First-principles data

InGeS₃, two-dimensional structure
functional: r2SCAN+D3(BJ)-ATM
conduction band minimum below the vacuum level: 4.7 eV

CaSe2O5 (C2/c), (001) surface, 8.0 Å film
functional: HISS
conduction band minimum below the vacuum level: 1.9 eV

PdGdKO₃ (C2/m, #12), (1 0 0) face, 12.5 Å thin film
functional: DFT (r2SCAN)
conduction band minimum below the vacuum level: 2.4 eV

ordered Hf₀.₆Ti₀.₄S₂, two-dimensional structure
functional: r2SCAN+D3(BJ)
conduction band minimum below the vacuum level: 5.7 eV

Al5PAsSb3 (R3m), (11-20) surface, 8.4 Å film
functional: hybrid DFT (HSE06)
conduction band minimum below the vacuum level: 4.0 eV

PbSe₂ (I4/mcm, #140), (1 0 0) face, 12.8 Å thin film
functional: HISS+SOC
conduction band minimum below the vacuum level: 4.8 eV

GaKH₂ (Cmcm, #63), (0 0 1) face, 4.5 Å thin film
functional: DFT (r2SCAN)
conduction band minimum below the vacuum level: 1.6 eV

TaInBaO₅, thin (110)-oriented layer, ~11 Å thick, indexed on the ordered crystal's axes, outermost Ba replaced by Pb
functional: HISS
conduction band minimum below the vacuum level: 2.9 eV

CsSrCl3 (P4/mbm), (100) surface, 7.8 Å film
functional: DFT (r2SCAN)
conduction band minimum below the vacuum level: 1.5 eV

ScIn4N5, (100) film, about 7 Å thick ({310} on the underlying cubic axes), with Ga for the outermost In
functional: DFT (r2SCAN)
conduction band minimum below the vacuum level: 4.9 eV

Pb3S2Te (C2/c), (010) surface, 19.5 Å film
functional: HISS
conduction band minimum below the vacuum level: 4.2 eV

GaSF (Pnnm, #58), two-dimensional structure, 4L
functional: rVV10
conduction band minimum below the vacuum level: 5.5 eV